Simulation summary

With DFT-HSE06, we obtain for the (100) surface of monoclinic SrCa$_2$Cu$_9$ (C2/m) (12.6 Å film) (remark: doubtful: the k-mesh, or the interpolation on it, may be too coarse) a density of states within about 0.2 eV of the Fermi level of 0.280 states/eV per atom.
Calculations on the (110) surface of MoRu2Ni2 (I4mm) (5.5 Å film) with DFT-r2SCAN yield a work function of 4.7 eV.